First-principles data

An O atom (bonded to C, and to Hf of the surface; O-C 1.17 Å, O-surface Hf 2.41 Å; one of 2 alike) of intact adsorbed W(CO)6 on clean (-111) face of HfO₂ in the monoclinic phase (surface coverage 0.76 nm⁻²) was studied in HSE06 ΔSCF on r2SCAN+rVV10 geometries (remark: its lab check passed, but had no case like this), where its core-level O 1s binding energy (from the vacuum level of the adsorbate-free surface, calibrated to one measured line) equals 538.26 eV and its core-level O 1s binding-energy shift (relative to the substrate's own line) equals 2.77 eV. Within RPBE//rev-vdW-DF2, the reaction Ir(hfac)(CO)₂* → Ir(hfac)(CO)* + CO* on Ir(211) precovered with 4.4 Al per nm² (1.82 nm² cell, hfac: hexafluoroacetylacetonate) (remark: the clean surface's value is doubtful) is found to have an energy of the transition state less that on the clean surface, both relative to the gas of -1.16 eV. An O atom (bonded to 1 In, 1 Ga and 1 Zn; to 2 In, 1 Ga and 1 Zn without the defect; 2.29 Å from the defect) at an O vacancy with one H 3.3 Å away (charge -1; as H on metal; the missing O was bonded to 2 Ga and 1 Zn; the metals nearest to the vacant site are Ga at 1.6 Å, In at 2.0 Å, Ga at 2.2 Å, Zn at 3.3 Å and In at 3.7 Å) in amorphous oxide with a metal composition of In:Ga:Zn = 10:1:1 was studied in HSE06 on r2SCAN geometries (remark: such values missed their lab check; a learned potential made the glass; it may ionize in a larger cell; metals trap two of the electrons, and in HSE06 such forms are almost never as stable as charge +1; includes a lasting rearrangement of the glass), where its quadrupole coupling C_Q of ¹⁷O equals -6.10 MHz. inward migration of atomic phosphorus at the (111) surface of rhodium (phosphorus at 1.8 atoms/nm², surface-to-subsurface, from the lowest-energy surface site to the lowest-energy site 2.15–4.3 Å deep) was studied in rev-vdW-DF2 (remark: not checked against measurements; the saddle leads to a state with a displaced host atom), where its overall barrier (without zero-point energy) equals 3.85 eV, its zero-point correction to the barrier equals 0 eV and its rate prefactor (300 °C) equals 3.6e+12 s⁻¹.